Simulation summary

HSE06 hybrid DFT gives a defect pair of Fe replacing Ga and Zn replacing Ga in beta-Ga₂O₃ (space group C2/m, monoclinic) (charge +1, spin 3/2, on the Ga site with 4 O at a mean 1.84 Å and the Ga site with 6 O at a mean 2.00 Å, about C1 symmetry, nucleus: Ga with 6 O at 1.91 to 2.16 Å, 3.09 Å from the atom with the most spin) (remark: the ground state is unsure; the isotropic part lacks core polarization) a smallest-magnitude principal value of the ⁶⁹Ga hyperfine tensor of 7.08 MHz, a ⁶⁹Ga principal hyperfine coupling constant (second largest in magnitude) of 7.43 MHz and a gallium-69 hyperfine parameter along the principal axis of strongest coupling of 12.0 MHz. HSE06 hybrid DFT gives Ca on Ga's site next to P on N's site in wurtzite GaN (space group P63mc) (charge 0, spin 1/2, about C3v symmetry, nucleus: Ga with 4 N at 1.91 to 2.01 Å, 5.11 Å from the atom with the most spin, mean of 3 alike) (remark: the isotropic part lacks core polarization) a smallest-magnitude principal value of the ⁶⁹Ga hyperfine tensor of -2.79 MHz, a ⁶⁹Ga principal hyperfine coupling constant (second largest in magnitude) of -4.97 MHz and a gallium-69 hyperfine parameter along the principal axis of strongest coupling of -5.07 MHz.